Calculated properties

tetragonal Mg$_2$ScCu$_3$ in P4/mmm by DFT-PBEsol => volume 15.6 Å³/atom
orthorhombic SrCa$_2$SSe$_2$ in Immm by DFT (LDA) => volume 24.9 Å³/atom